[GGA-PBEsol] HfTiN (Pmn21), (100) surface, 9.4 Å film: average distance from each atom to its closest neighbor = 2.059 Å, film thickness t from the outermost nuclear positions = 7.702 Å, shortest interatomic distance = 1.926 Å
[GGA-PBEsol] polar orthorhombic HfO2 (Pca21), (100) surface plane, 5.2 Å thick layer: average distance from each atom to its closest neighbor = 1.987 Å, film thickness t from the outermost nuclear positions = 4.476 Å, shortest interatomic distance = 1.982 Å
[GGA-PBE] hcp Ru (P63/mmc), (10-10) surface, 9.4 Å film: average distance from each atom to its closest neighbor = 2.623 Å, film thickness t from the outermost nuclear positions = 7.610 Å, shortest interatomic distance = 2.607 Å
[GGA-PBEsol] CuPt-ordered Ga2PAs, (11-20) surface plane, 7.8 Å thick layer: average distance from each atom to its closest neighbor = 2.359 Å, film thickness t from the outermost nuclear positions = 6.581 Å, shortest interatomic distance = 2.325 Å
[GGA-PBE] rutile GeO2, (001) surface plane, 5.8 Å thick layer: average distance from each atom to its closest neighbor = 1.819 Å, film thickness t from the outermost nuclear positions = 6.328 Å, shortest interatomic distance = 1.819 Å
[r²SCAN] 3C-AlN, (110) surface plane, 4.6 Å thick layer: average distance from each atom to its closest neighbor = 1.816 Å, film thickness t from the outermost nuclear positions = 3.074 Å, shortest interatomic distance = 1.783 Å
[GGA-PBEsol] CoNiAl2 (P4/mmm), (110) surface, 6.0 Å film: average distance from each atom to its closest neighbor = 2.420 Å, film thickness t from the outermost nuclear positions = 4.196 Å, shortest interatomic distance = 2.376 Å
[GGA-PBEsol] tungsten molybdenum silicide WMoSi4 (C2/m), (100) surface plane, 4.0 Å thick layer: average distance from each atom to its closest neighbor = 2.509 Å, film thickness t from the outermost nuclear positions = 2.294 Å, shortest interatomic distance = 2.483 Å
[r²SCAN] tantalum niobium carbide TaNbC2 (R-3m), (11-20) surface plane, 4.7 Å thick layer: average distance from each atom to its closest neighbor = 2.167 Å, film thickness t from the outermost nuclear positions = 3.197 Å, shortest interatomic distance = 2.101 Å
[rev-vdW-DF2] α-SnO (P4/nmm), sheet, 3 layers: average distance from each atom to its closest neighbor = 2.245 Å, geometric thickness (center to center of the outermost atoms) = 12.16 Å, average interlayer distance d = 4.905 Å
[GGA-PBEsol] CoPd intermetallic (P-6m2), (11-20) surface plane, 4.0 Å thick layer: average distance from each atom to its closest neighbor = 2.385 Å, film thickness t from the outermost nuclear positions = 2.741 Å, shortest interatomic distance = 2.151 Å
[GGA-PBEsol] W2GeSi3 (Cmmm), (010) surface plane, 7.9 Å thick layer: average distance from each atom to its closest neighbor = 2.551 Å, film thickness t from the outermost nuclear positions = 7.122 Å, shortest interatomic distance = 2.472 Å
[GGA-PBEsol] KIn2Ga2 (I4/mmm), (100) surface, 11.5 Å film: average distance from each atom to its closest neighbor = 2.846 Å, film thickness t from the outermost nuclear positions = 9.704 Å, shortest interatomic distance = 2.534 Å
[GGA-PBEsol] Ni2GeSi (P21/m), (010) surface plane, 5.1 Å thick layer: average distance from each atom to its closest neighbor = 2.264 Å, film thickness t from the outermost nuclear positions = 3.491 Å, shortest interatomic distance = 2.235 Å
[GGA-PBEsol] mercury zinc sulfide HgZn3S4 (P3m1), (11-20) surface plane, 5.8 Å thick layer: average distance from each atom to its closest neighbor = 2.294 Å, film thickness t from the outermost nuclear positions = 4.505 Å, shortest interatomic distance = 2.235 Å
[GGA-PBEsol] magnesium cadmium zinc oxide Mg2CdZnO4 (P4mm), (110) surface plane, 8.8 Å thick layer: average distance from each atom to its closest neighbor = 2.094 Å, film thickness t from the outermost nuclear positions = 7.085 Å, shortest interatomic distance = 2.022 Å
[GGA-PBEsol] AuInSn2 intermetallic, (110) thin film, thickness t ≈ 7 Å (ordered-cell indices), Ag substitution at the outermost In sites: average distance from each atom to its closest neighbor = 2.882 Å, geometric thickness (center to center of the outermost atoms) = 5.144 Å, shortest interatomic distance between a substituted site and the remainder of the film = 2.883 Å
[GGA-PBEsol] gallium aluminum antimonide Ga2AlSb3 (Imm2), (010) surface plane, 6.5 Å thick layer: average distance from each atom to its closest neighbor = 2.652 Å, film thickness t from the outermost nuclear positions = 4.884 Å, shortest interatomic distance = 2.642 Å
[GGA-PBE] IrNiSi2 (Pmn21), (100) surface, 3.5 Å film: average distance from each atom to its closest neighbor = 2.245 Å, film thickness t from the outermost nuclear positions = 1.814 Å, shortest interatomic distance = 2.223 Å
[GGA-PBEsol] LiSnSb (Cmc21), (100) surface, 8.5 Å film: average distance from each atom to its closest neighbor = 2.846 Å, film thickness t from the outermost nuclear positions = 7.231 Å, shortest interatomic distance = 2.783 Å
[GGA-PBEsol] zinc-blende GaAs (F-43m), (110) surface plane, 16.1 Å thick layer: average distance from each atom to its closest neighbor = 2.453 Å, film thickness t from the outermost nuclear positions = 14.58 Å, shortest interatomic distance = 2.435 Å
[GGA-PBE] NaLuO2 (I41/amd), (001) surface, 5.0 Å film: average distance from each atom to its closest neighbor = 2.186 Å, film thickness t from the outermost nuclear positions = 3.086 Å, shortest interatomic distance = 2.103 Å
[PBE+D3(BJ)] tantalum tin selenide TaSnSe4 (P2/m), 2D sheet, layer count 1: average distance from each atom to its closest neighbor = 2.625 Å, geometric thickness (center to center of the outermost atoms) = 3.143 Å, lattice parameter along the a axis = 3.646 Å, unit cell dimension b = 6.754 Å
[PBE+D3(BJ)] β-InSe, 2D sheet, layer count 1: average distance from each atom to its closest neighbor = 2.660 Å, geometric thickness (center to center of the outermost atoms) = 5.389 Å, lattice parameter along the a axis = 4.021 Å
[GGA-PBE] cubic BP, (110) surface plane, 6.4 Å thick layer: average distance from each atom to its closest neighbor = 1.916 Å, film thickness t from the outermost nuclear positions = 5.100 Å, shortest interatomic distance = 1.893 Å
[GGA-PBE] molybdenum cobalt silicide MoCoSi, (110) thin film, thickness t ≈ 8 Å (ordered-cell indices), Ti substitution at the outermost Co sites: average distance from each atom to its closest neighbor = 2.383 Å, geometric thickness (center to center of the outermost atoms) = 6.835 Å, shortest interatomic distance between a substituted site and the remainder of the film = 2.494 Å
[GGA-PBEsol] gold gallium telluride AuGaTe2 (R3m), (11-20) surface plane, 6.7 Å thick layer: average distance from each atom to its closest neighbor = 2.607 Å, film thickness t from the outermost nuclear positions = 5.215 Å, shortest interatomic distance = 2.551 Å
[GGA-PBE] PdNi intermetallic (Pmmn), (100) surface plane, 9.4 Å thick layer: average distance from each atom to its closest neighbor = 2.498 Å, film thickness t from the outermost nuclear positions = 8.141 Å, shortest interatomic distance = 2.446 Å
[GGA-PBEsol] PtPdGeSi (Pmn21), (100) surface plane, 5.4 Å thick layer: average distance from each atom to its closest neighbor = 2.405 Å, film thickness t from the outermost nuclear positions = 3.609 Å, shortest interatomic distance = 2.355 Å
[GGA-PBE] hexagonal close-packed Ti, (11-20) surface plane, 5.9 Å thick layer: average distance from each atom to its closest neighbor = 2.733 Å, film thickness t from the outermost nuclear positions = 4.157 Å, shortest interatomic distance = 2.733 Å
[rev-vdW-DF2] α-GeSe (Pnma), 2D sheet, 3 ML: average distance from each atom to its closest neighbor = 2.568 Å, geometric thickness (center to center of the outermost atoms) = 13.67 Å, average interlayer distance d = 5.524 Å
[GGA-PBEsol] CoCu (P-6m2), (11-20) surface, 4.9 Å film: average distance from each atom to its closest neighbor = 2.350 Å, film thickness t from the outermost nuclear positions = 3.634 Å, shortest interatomic distance = 2.301 Å